{"formula": "amorphous InGaZnO₄ with 6.9 OH groups/nm²", "case": "Cl atom (in Cl2Ga; bonded to Ga; one of 2 alike) of reacted GaCl3 (split into Cl2Ga (on O) and Cl (on Zn)), adsorbate coverage of 0.86 per nm²", "xc": "HSE06 ΔSCF on r2SCAN+rVV10 geometries", "remark": "its lab check passed, but had no case like this; one small patch, and a learned potential made the glass; the surface is metastable, as it has a lower form; other products may be lower", "core-level Cl 2p3/2 binding energy (from the vacuum level of the adsorbate-free surface, calibrated to one measured line) [eV]": 204.15}
{"formula": "α-cristobalite SiO2(101) with 4.9 single silanols per nm²", "case": "etch step (*O)3SiBr + H2O(g) → (*O)2SiBr(OH) + *OH (H2O breaking the Si-O back bond), 1.63 nm² cell", "xc": "r2SCAN+rVV10", "length of the new Si-O bond in the product [Å]": 1.63, "length of the new O-H bond in the product [Å]": 0.97}